At the r2SCAN+D3(BJ) level, Al1 Mo3 Pd1 Ti3 (R3) shows a density of states within about 0.2 eV of the Fermi level of 0.971 states/eV per atom.